Computed values

| Formula | Symmetry | Method | Result |
|---|---|---|---|
| YFe4P2 | P42/mnm | r²SCAN | average volume of yttrium atoms by Bader partitioning 13.9 Å³; average volume of iron atoms by Bader partitioning 11.8 Å³; average volume of phosphorus atoms by Bader partitioning 17.9 Å³ |
| CaCrSi2O6 | C2/c | r2SCAN+U | average volume of calcium atoms by Bader partitioning 11.9 Å³; average volume of chromium atoms by Bader partitioning 9.8 Å³; average volume of silicon atoms by Bader partitioning 2.8 Å³; average volume of oxygen atoms by Bader partitioning 14.7 Å³ |
| Rb2Ag2UTe4 | C2/m | r2SCAN+rVV10 | average volume of rubidium atoms by Bader partitioning 28.9 Å³; average volume of silver atoms by Bader partitioning 22.1 Å³; average volume of uranium atoms by Bader partitioning 22.8 Å³; average volume of tellurium atoms by Bader partitioning 43.3 Å³ |
| AmSb5O12 | R-3m | r²SCAN | average volume of americium atoms by Bader partitioning 16.7 Å³; average volume of antimony atoms by Bader partitioning 14.1 Å³; average volume of oxygen atoms by Bader partitioning 13.6 Å³ |
| Ca2RuCu3Ge4 | P-4m2 | r²SCAN | average volume of calcium atoms by Bader partitioning 13.4 Å³; average volume of ruthenium atoms by Bader partitioning 20.4 Å³; average volume of copper atoms by Bader partitioning 15.5 Å³; average volume of germanium atoms by Bader partitioning 19.8 Å³ |
| NbFePt6 | P4/mmm | r²SCAN | average volume of niobium atoms by Bader partitioning 11.4 Å³; average volume of iron atoms by Bader partitioning 10.0 Å³; average volume of platinum atoms by Bader partitioning 16.7 Å³ |
| CsHg(NO3)Cl2 | P63/mmc | r²SCAN | average volume of cesium atoms by Bader partitioning 36.6 Å³; average volume of mercury atoms by Bader partitioning 22.7 Å³; average volume of nitrogen atoms by Bader partitioning 5.8 Å³; average volume of chlorine atoms by Bader partitioning 29.4 Å³; average volume of oxygen atoms by Bader partitioning 16.8 Å³ |
| Ba2CuZn3 | Fmmm | r²SCAN | average volume of barium atoms by Bader partitioning 29.6 Å³; average volume of copper atoms by Bader partitioning 25.3 Å³; average volume of zinc atoms by Bader partitioning 26.5 Å³ |
| Mg2Rh3Ga | P-3m1 | r²SCAN | average volume of magnesium atoms by Bader partitioning 4.9 Å³; average volume of rhodium atoms by Bader partitioning 20.9 Å³; average volume of gallium atoms by Bader partitioning 12.3 Å³ |
| Sb2Te3 | C2/m | r2SCAN+rVV10 | average volume of antimony atoms by Bader partitioning 26.4 Å³; average volume of tellurium atoms by Bader partitioning 37.9 Å³ |
| Ag2CrO4 | I-42m | r²SCAN | average volume of silver atoms by Bader partitioning 21.6 Å³; average volume of chromium atoms by Bader partitioning 7.2 Å³; average volume of oxygen atoms by Bader partitioning 15.8 Å³ |
| Fe3N2 | Pbcm | r²SCAN | average volume of iron atoms by Bader partitioning 10.3 Å³; average volume of nitrogen atoms by Bader partitioning 11.0 Å³ |
| BaGaBi3 | Pmn21 | r2SCAN+rVV10 | average volume of barium atoms by Bader partitioning 29.6 Å³; average volume of gallium atoms by Bader partitioning 22.8 Å³; average volume of bismuth atoms by Bader partitioning 38.2 Å³ |
| Y2InSn3 | Cmmm | r²SCAN | average volume of yttrium atoms by Bader partitioning 17.3 Å³; average volume of indium atoms by Bader partitioning 26.3 Å³; average volume of tin atoms by Bader partitioning 31.5 Å³ |
| C9H13NO3S2 | Pmn21 | r2SCAN+rVV10 | average volume of carbon atoms by Bader partitioning 10.0 Å³; average volume of hydrogen atoms by Bader partitioning 5.4 Å³; average volume of oxygen atoms by Bader partitioning 17.8 Å³; average volume of nitrogen atoms by Bader partitioning 7.4 Å³; average volume of sulfur atoms by Bader partitioning 16.6 Å³ |
| C14H20N2O2 | P21 | r2SCAN+rVV10 | average volume of carbon atoms by Bader partitioning 8.9 Å³; average volume of hydrogen atoms by Bader partitioning 6.0 Å³; average volume of oxygen atoms by Bader partitioning 16.6 Å³; average volume of nitrogen atoms by Bader partitioning 10.3 Å³ |